Calculated properties

the transition state of the gas-phase protolysis NbF5 + HCl → NbClF4 + HF, singlet path
functional: ωB97X-D3(BJ)
magnitude of the imaginary wavenumber: 638 cm⁻¹
total Hirshfeld charge of the reactant 1 fragment: -0.01 e

single gas-phase pair of neutral Mn and Au atoms, lowest state found, head-on (180° c.m. scattering), c.m. energies
functional: scalar-relativistic LDA
remark: not checked against measurements
turning-point distance for a collision energy of 1000 eV: 0.648 Å
turning-point distance for a collision energy of 3000 eV: 0.4693 Å

non-crystalline In–Ga–Zn oxide with [In]:[Ga]:[Zn] = 1:3:2, O atom (bonded to 2 In and 2 Ga; to 1 In and 2 Ga without the defect; 3.92 Å from the defect) at an O vacancy holding one H (charge +1; as H on metal; the missing O was bonded to 3 Ga; nearest metals Ga at 1.7 Å, Ga at 2.0 Å, Ga at 2.2 Å, Ga at 3.5 Å and Ga at 3.5 Å)
functional: LAK on r2SCAN geometries
remark: such values missed their lab check; a learned potential made the glass
electric quadrupole coupling constant C_Q of the O-17 nucleus: 2.06 MHz

a free-standing (001) film of 3 cation layers cut from polar orthorhombic (Pca21) Hf0.5Zr0.5O2, polar axis c, Hf and Zr in alternate planes, with 1 × (OH⁻ added on the positive face and H⁺ added on the negative face) per 26 Å² cell
functional: r2SCAN+rVV10
remark: not checked against measurements
average cation–OH bond length for 2-fold coordinated OH on the negative polar surface: 2.18 Å
Bader charge averaged over OH species bonded to 2 cations at the surface with negative bound charge: -0.68 e

(0001) face of AlN with three quarters of its outermost aluminum atoms bound to NH2 and the remainder to NH3, Al atom (bonded to 3 C, and to N of the surface) of intact adsorbed AlMe3, 1.00 nm⁻² coverage
functional: HSE06 ΔSCF on r2SCAN+rVV10 geometries
remark: its lab check passed, but had no case like this; the slab has an unscreened polarization field; the slab's own field lowers the top's lines by roughly 0.55 eV against the substrate's; its calibration, in a metal, may not carry over
binding energy E_b of the aluminum 2p3/2 level with respect to the vacuum level of the surface without adsorbates (calibrated to one measured line): 76.21 eV

buckled-dimer p(2×2) phase of the clean Si0.5Ge0.5 (100) face, reaction SiCl4 → SiCl3* + Cl*, 1.22 nm² surface unit cell
functional: r2SCAN+rVV10
remark: one random arrangement of the alloy
product-state length of the newly formed Si–Ge bond: 2.36 Å
product-state length of the newly formed Cl–Si bond: 2.09 Å

bond scission of adsorbed CH3CH2CH2 that gives CH3CHCH2* and H* on molybdenum (321)
functional: harmonic transition-state theory on rev-vdW-DF2
remark: this method missed its lab check on barriers
log10 k_f(200 °C) in s⁻¹: 12.3
log10 k_f(300 °C) in s⁻¹: 12.4
log10 k_f(400 °C) in s⁻¹: 12.6
log10 of the reverse rate coefficient in s⁻¹ per surface site at 300 °C, for unit coverages of the reacting species: 8.0

gas-phase dissociative ionization e⁻ + SiMe2(NC4H8) → SiMe2⁺ + NC4H8 + 2 e⁻, ligand: pyrrolidino
functional: r2SCAN-D4//ωB97X-D3(BJ)
remark: not checked against measurements
thermodynamic threshold (T = 0 K): 10.42 eV

Br-covered Cu(100) at a coverage of 1.0 Br atoms/nm², starting from the clean surface, reaction HBr(g) → Br(surface) + 1/2 H2(g), surface unit cell of 1.01 nm²
functional: r2SCAN+rVV10
remark: this method missed its lab check
average reaction energy from zero to this coverage: -1.85 eV

single gas-phase pair of neutral Zr and Os atoms, lowest electronic state found, relative to the separated-atom limit
functional: scalar-relativistic CCSD(T)
remark: not checked against measurements; lacks spin-orbit coupling, which matters here
interaction energy at a separation of 1.1 Å: 133.3 eV
interaction energy at a separation of 1.2 Å: 78.71 eV
interaction energy at a separation of 1.6 Å: 3.222 eV
interaction energy at a separation of 1.8 Å: -3.927 eV
interaction energy at a separation of 2 Å: -5.730 eV

cyclo[CH(SiI2)CHCHCHCH] adsorbed on Ni/Si-terminated NiSi(010) (axes b < a < c)
functional: rev-vdW-DF2
remark: a bond is so stretched that an adsorbate may be little more than its pieces
net charge of the adsorbed species by Bader analysis: -1.22 e
ΔΦ_ads at an area of 1.16 nm² per adsorbate: -0.43 eV
highest harmonic vibrational frequency of the adsorbate: 3103 cm⁻¹

the aqueous equilibrium [Fe(H2O)6]²⁺ + C2H7NO ⇌ [Fe(C2H7NO)(H2O)4]²⁺ + 2 H2O, ligand, in any protonation state: ethanolamine
functional: PBE0-D3(BJ)/SMD//B3LYP-D4 with 12 explicit outer waters
remark: the same calculation in ωB97M-V/SMD missed its lab check; the method's mean absolute error on like measurements is 2.2 log units
log10 of the association constant at 25 °C: 6.3

the reaction AlH(CH3)2* → Al(CH3)2* + H* on Al-terminated Al3Ta(110)
functional: harmonic transition-state theory on r2SCAN+rVV10//rev-vdW-DF2
remark: the same calculation in rev-vdW-DF2 missed its lab check on barriers
log10 k_f(200 °C) in s⁻¹: 6.0
log10 k_f(300 °C) in s⁻¹: 7.5
log10 k_f(400 °C) in s⁻¹: 8.5
log10 of the probability of reaction per surface impingement from the gas at 300 °C: 0.0

e + BH2(OH2) → H2O + BH2+ + 2e (dissociative ionization, gas phase)
functional: ωB97M-V//ωB97X-D3(BJ)
remark: not checked against measurements; the neutral has a lower form
thermodynamic threshold (T = 0 K): 8.74 eV

a-SrTiO3, reaction Ti-O + H2O → Ti-OH + H-O of one molecule with one Ti-O bond, one site selected for a low-lying product, d(Ti–O) = 1.96 Å, attacked Ti with 5 O neighbors, leaving O with 2 Ti and 1 Sr, ∠ at O = 103° and 121° from this bond
functional: r2SCAN+rVV10
remark: not checked against measurements; a learned potential made the glass; other bonds change too; the search is unsure in glasses with a metal
initial-state energy (molecule next to the bond) referenced to the free gas and the bare glass: -0.03 eV

InGaZnO4 (space group P2/m), F_i center, Ga and Zn ordered in rows, charge 0, spin 1/2, about Cs symmetry, nucleus: Ga with 4 O at 1.81 to 1.86 Å, 1.81 Å from the atom with the most spin
functional: HSE
⁶⁹Ga nuclear quadrupole coupling eQV_zz/h: 17.4 MHz
asymmetry parameter η: 0.07
atomic spin population (Voronoi partitioning): -0.009 electrons
s-projected spin magnetization within the atom's PAW sphere: -0.004 electrons
PAW-sphere p spin population of the atom: -0.007 electrons
d-projected spin magnetization within the atom's PAW sphere: 0.002 electrons